ZrSn4S10 [C2/m], sheet, 1 layer
functional: HSE06+D3(BJ)
theoretical minimum direct band gap: 2.278 eV

ZrNbTi6Si8 (zirconium niobium titanium silicide) [P2/m], neutral silicon vacancy (next to 1 Nb, 4 Si, 5 Ti and 2 Zr), relative to the pure elements, supercell of 32 atoms
functional: PET-OMat-S (machine-learned potential)
E_form: 1.80 eV

Rh2ZnB (rhodium zinc boride) [Cmcm]
functional: PET-OMat-S (machine-learned potential)
remark: without LO-TO splitting
maximum zone-center phonon frequency (no LO-TO splitting): 585 1/cm

Nb-Zr-V-Cr compound Nb6Zr2VCr3 [Cmmm]
functional: MACE-MPA-0 (machine-learned potential)
atomic volume: 16.9 Å³/atom

Ni-Al compound Ni7Al [Fm-3m]
functional: PBEsol
electronic density of states near the Fermi level (within about 0.4 eV): 1.288 states/eV per atom
spin polarisation of the electronic states near the Fermi level: -36.65 %
largest on-site spin moment: 0.455 μ_B

Mg-Ir-Rh-In compound Mg3Ir2RhIn3 [P-62m], (10-10) surface plane, 13.2 Å slab
functional: HSE06
remark: doubtful: it includes the strain energy of another functional's geometry
surface energy σ: 1.36 J m⁻²

Sc3Te2Se2 [P-1]
functional: r2SCAN+D3(BJ)
electronic density of states near the Fermi level (within about 0.4 eV): 0.363 states/eV per atom

Y7Co2Te2 (yttrium cobalt telluride) [Imm2], substitutional selenium on the tellurium site (8-fold site), substitution level 1/6
functional: LDA
electronic density of states near the Fermi level (within about 0.4 eV): 0.928 states/eV per atom

AsP2S6 [P-31m]
functional: PET-MAD-S 1.6 (machine-learned potential)
remark: doubtful: it includes the strain energy of another functional's geometry
ΔH_mix relative to AsS2 (P-3m1) and PS2 (P-3m1): -21.30 meV per atom

Sr-Mg-Al compound Sr4Mg3Al [P4/mmm]
functional: HSE06
electronic density of states near the Fermi level (within about 0.4 eV): 0.653 states/eV per atom

TaNb2WS8 [R3m], Cl substituting for S (site 5 of 8), 1 in 24
functional: r2SCAN+D3(BJ)
electronic density of states near the Fermi level (within about 0.4 eV): 0.487 states/eV per atom

AuInO2 (gold indium oxide) [R-3m]
functional: r2SCAN
lattice parameter a: 3.325 angstrom
c-axis length: 18.58 angstrom
theoretical density: 9.630 g/cm3
⟨d_NN⟩: 2.085 angstrom
mean In–neighbor distance (6 nearest neighbors): 2.185 angstrom

Ba-Pt-Zn-Ga compound Ba2PtZn3Ga4 [P-4m2], neutral gallium vacancy (site 2 of 3), relative to the pure elements, supercell of 30 atoms
functional: r2SCAN
E_form: 0.92 eV

ordered In1.5Ga10.5Te5BrS6 [P3], pair in the far arrangement
functional: r2SCAN+D3(BJ)
remark: doubtful: it includes the strain energy of another functional's geometry
defect pairing energy (negative when pairing is favourable): 0.110 eV

Ga3Al4P6As [R3m]
functional: r2SCAN
lattice parameter a: 3.888 angstrom
c-axis length: 66.63 angstrom

titanium monosulfide (110) [I41md], 11.3 Å slab
functional: r2SCAN+D3(BJ)-ATM
surface energy σ: 1.81 J m⁻²

PtNi3 [R-3m]
functional: PBEsol
E_f: 0.04 eV atom⁻¹

ordered Cs0.25K0.25Rb0.5CaAs [I4mm]
functional: HSE06
optical transition energy (median): 4.625 eV
ΔH_mix relative to CsRbCa2As2 (P4mm) and KRbCa2As2 (P4mm): 0.985 meV per atom

Ca2Zn3In [Cm], (010) surface, 4.5 Å film
functional: PBEsol
surface energy σ: 0.93 J m⁻²

SnPtTe4 (tin platinum telluride) [P2/m]
functional: PBEsol
electronic density of states near the Fermi level (within about 0.4 eV): 0.403 states/eV per atom
ΔH_mix relative to PtTe2 (P-3m1) and SnTe2 (P-3m1): -0.788 meV per atom

Co-Fe compound Co2Fe [I4/mcm], (101) surface plane, 8.6 Å slab
functional: r2SCAN+rVV10
electronic density of states near the Fermi level (within about 0.2 eV): 0.766 states/eV per atom
spin polarisation of the electronic states near the Fermi level: -65.62 %
largest on-site spin moment: 3.048 μ_B

Ti2PSe2 [R-3m]
functional: rVV10
atomic volume: 19.6 Å³/atom

ordered Mg0.5Zn0.5Ga2Se3Te [C2]
functional: PBEsol
reciprocal of the direction-averaged inverse hole effective mass: 0.289 m_e
ΔH_mix relative to MgGa2Se3Te (C2) and ZnGa2Se3Te (C2): 16.89 meV per atom

CoPt2Ni3 [P-3m1], (10-10) surface, 4.6 Å film
functional: HSE12s
vacuum work function: 4.75 eV

Ti2Si3 [Fmmm], neutral Si vacancy (site 1 of 2), 30-atom cell, Si-rich
functional: r2SCAN
E_form: 1.82 eV

Ti3Ir2PdZnIn2 [Amm2]
functional: PBEsol
atomic volume: 16.1 Å³/atom

Cu2InAlTe4 [I-42m], (100) surface, 9.1 Å film
functional: WC
theoretical minimum direct band gap: 0.734 eV

zirconium monosulfide [I41md], substitutional tin on the zirconium site, substitution level 1/18
functional: HSE06
theoretical electronic gap between occupied and empty levels: 0.073 eV

Sc3SnN2 (scandium tin nitride) [P63/mmc], substitutional oxygen on the nitrogen site, substitution level 1/12
functional: SG4
electronic density of states near the Fermi level (within about 0.4 eV): 0.272 states/eV per atom

LiTl2GaF6 (lithium thallium gallium fluoride) [P-3m1], (11-20) surface plane, 11.7 Å slab
functional: HSE06
⟨d_NN⟩: 2.049 angstrom
slab thickness d between the centres of the outermost atoms: 11.51 angstrom
shortest interatomic distance: 1.844 angstrom

AgCrTe2 [R-3m], (10-10) surface, 4.5 Å film
functional: PBEsol
electronic density of states near the Fermi level (within about 0.2 eV): 0.438 states/eV per atom
spin polarisation of the electronic states near the Fermi level: 85.85 %
largest on-site spin moment: 3.868 μ_B

CaMgTaN3 (calcium magnesium tantalum nitride) [P21/m]
functional: r2SCAN-L
theoretical energy gap: 1.20 eV